First-principles data

Compound, Symmetry, System, Theory, Remark, Electron affinity [eV], measured
copper(I) iodide (CuI), #156, "2D sheet, 4L", PBE+D3(BJ), doubtful, 3.0, CuI (F-43m): electron affinity = 3 eV